Calculations on V_O× (site 3 of 3) in monoclinic CoBaS₂O₈ in C2/m, monoclinic (36-atom simulation cell) with HSE06 yield a theoretical widest DOS gap near the Fermi level E_F of 4.458 eV, a theoretical gap between the highest occupied and lowest unoccupied levels of 4.458 eV, a net magnetic moment of the simulation cell (spin only) of 9 μB and a maximum local spin moment of 2.713 μB.